| compound | symmetry | functional | Vzz(Rb) [×10²¹ V/m²] | asymmetry parameter of the electric field gradient at Rb | absolute value of the nuclear quadrupole coupling constant of rubidium [MHz] | max. NQR freq. (Rb) [MHz] | Vzz(Gd) [×10²¹ V/m²] | asymmetry parameter of the electric field gradient at Gd |
|---|---|---|---|---|---|---|---|---|
| RbGdMnS3 | Cmcm | r2SCAN+rVV10 | 1.78 | 0.37 | 5.73 | 2.93 | 8.77 | 0.50 |